{"compound": "TiPbF6", "space_group": "Fm-3m", "method": "PBEsol", "bulk elastic modulus [GPa]": 55}
{"compound": "hexagonal close-packed Os", "method": "PET-OMAD-S (machine-learned potential)", "bulk elastic modulus [GPa]": 384, "experiment": "bulk modulus 375 GPa (hcp, 298 K, adiabatic)"}
{"compound": "Rh4VMg3", "space_group": "R-3m", "method": "PBEsol", "bulk elastic modulus [GPa]": 155}
{"compound": "AgYMg2", "space_group": "F-43m", "method": "r²SCAN", "bulk elastic modulus [GPa]": 55}
{"compound": "TaZrSi", "space_group": "I4/mmm", "method": "PBEsol", "bulk elastic modulus [GPa]": 166}
{"compound": "Sn2PdLa5", "space_group": "I4/mmm", "method": "PBEsol", "bulk elastic modulus [GPa]": 55}
{"compound": "PbMg3Se4", "space_group": "I-42m", "method": "PBEsol", "bulk elastic modulus [GPa]": 43}
{"compound": "B2CSe", "space_group": "I-42d", "method": "PET-OMAD-S (machine-learned potential)", "bulk elastic modulus [GPa]": 198}